Computed values

DD-PBE0 gives hydrogen substituting for oxygen (H_O) in amorphous InGaZnO₄ generated with a cooling rate of 3 K/ps (remark: a learned potential made the glass; not checked against measurements; leaves out levels buried in the valence band; some of its traps are shallow in r2SCAN, and may ionise in a larger cell) a site-to-site standard deviation of the filled Kohn-Sham defect level, q = -1 of 0.31 eV.
r2SCAN ΔSCF on r2SCAN+rVV10 geometries predicts that a C atom (in C4F5; bonded to 2 F and C, and to C of the surface) of reacted hexafluorobutadiene (split into C5H3F5 (with CH3 from the slab, with no bond to the surface) and F (on Si)) on amorphous SiO2 with 4.1 Si-CH3 per nm² (coverage 0.69 per nm²) (remark: its lab check passed, but had no case like this; one small patch, and a learned potential made the glass; other products may be lower) has a C 1s BE (vs. E_vac of the adsorbate-free surface, one-point calibration to experiment) of 295.70 eV.
r2SCAN+rVV10 gives COS/a-HfO₂ with 6.7 surface OH groups per nm² (molecular adsorption, coverage 0.84 nm⁻²) (remark: not checked against measurements; one small patch, and a learned potential made the glass) a binding energy to the surface (negative if bound) of -0.53 eV.
rev-vdW-DF2 gives the band of the bend of SiH bonded to three Si (4 modes per cell) at the reacting site before the step SiH3* → SiH* + H2(g) (at two bonded surface atoms (Si-SiH3 and Si-H)) on otherwise H-terminated Si(110) (lateral cell size 1.3 nm²) (remark: not checked against measurements) a per-cell infrared absorption intensity for light polarized normal to the surface of 2.0 km/mol.